DFT results

LaCuGa2Al in Imm2 by DFT-PBEsol => resistivity ρ at 300 K 16.5 μΩ cm
ZnSc2InN in P4/mmm by DFT-PBEsol => resistivity ρ at 300 K 35.9 μΩ cm
AlB2-type TiB2 in P6/mmm by DFT (r2SCAN) (remark: doubtful: two programs disagree under PBEsol) => resistivity ρ at 300 K 6.8 μΩ cm [experiment: resistivity 9 μΩ cm (C32 hexagonal)]
hexagonal Zr3Ti3Sn2P in P-62m, no. 189, on the lattice of Zr3Ti3Ge2P by DFT-PBEsol (remark: doubtful) => resistivity ρ at 300 K 38.0 μΩ cm
tetragonal Nb3W4Mo in P4/mmm, no. 123 by DFT (r2SCAN) => resistivity ρ at 300 K 4.6 μΩ cm
tetragonal ScZr3 in P4/mmm, no. 123 by DFT (r2SCAN) (remark: doubtful) => resistivity ρ at 300 K 105.7 μΩ cm
tetragonal BaMg2AgSi in I4mm, no. 107 by DFT-PBEsol => resistivity ρ at 300 K 19.7 μΩ cm
tetragonal HfZrMoPt in P4mm, no. 99 by DFT (r2SCAN) => resistivity ρ at 300 K 19.0 μΩ cm
TaW2MoAs4 in Amm2, on the lattice of TaW2MoP4 by DFT-PBEsol => resistivity ρ at 300 K 18.2 μΩ cm
VW2CN2 in Amm2 by DFT-PBEsol => resistivity ρ at 300 K 17.2 μΩ cm
hexagonal V3Mo3Ge2Si in P-62m, no. 189, on the lattice of Ti3Mo3Ge2Si by DFT (r2SCAN) (remark: doubtful) => resistivity ρ at 300 K 202.8 μΩ cm
RuRh2Al4 in Cmmm by DFT (r2SCAN) => resistivity ρ at 300 K 16.3 μΩ cm
tetragonal ZrTaAg in P4/nmm, no. 129 by DFT (r2SCAN) => resistivity ρ at 300 K 31.0 μΩ cm
tetragonal YTa2Ru3 in P4/mmm, no. 123 by DFT (r2SCAN) => resistivity ρ at 300 K 56.6 μΩ cm
orthorhombic WNbSiGe in Pmm2, no. 25 by DFT-PBEsol => resistivity ρ at 300 K 27.2 μΩ cm
fcc Au, +0.75% uniaxial strain along [111] by DFT-PBEsol => resistivity ρ at 300 K 2.4 μΩ cm [experiment: unstrained Au (Fm-3m): resistivity 2.3 μΩ cm (bonding wire)]
tetragonal HfCdZn in P4/nmm, no. 129, on the lattice of HfAgZn by DFT (r2SCAN) => resistivity ρ at 300 K 48.8 μΩ cm
NbTiRuC in P-6m2 by DFT-PBEsol => resistivity ρ at 300 K 53.7 μΩ cm
rhombohedral RhCu2Al4 in R-3m, no. 166 by DFT-PBEsol => resistivity ρ at 300 K 14.6 μΩ cm
Nb3Ni2 in I4/mmm by DFT-PBEsol => resistivity ρ at 300 K 25.2 μΩ cm
hexagonal TaZr3C2N2 in P-6m2, no. 187, on the lattice of TaNb3C2N2 by DFT-PBEsol => resistivity ρ at 300 K 23.4 μΩ cm
cubic RhSn2 in Fm-3m, no. 225 by DFT (r2SCAN) => resistivity ρ at 300 K 13.7 μΩ cm
cubic RuLiZn2 in Fm-3m, no. 225 by DFT (r2SCAN) => resistivity ρ at 300 K 10.7 μΩ cm
Ta3Mo in Immm by DFT-PBEsol => resistivity ρ at 300 K 12.1 μΩ cm